DFT results

| formula | method | remark | result |
|---|---|---|---|
| the gas-phase dissociative electron attachment e⁻ + MoOCl(OEt) → MoCl(OEt)⁻ + O | ωB97M-V//ωB97X-D3(BJ) | not checked against measurements | minimum energy thermochemically required for the reaction at 0 K 5.21 eV |
| surface step Ti(C2H5)(CH3)Cl2* + H* ⟶ Ti(CH3)Cl2* + C2H6* on Al3Ti(110) terminated by Al | rev-vdW-DF2 | this method puts whole depositions too far uphill | reaction energy relative to isolated adsorbed species, without coadsorbate interactions -0.24 eV |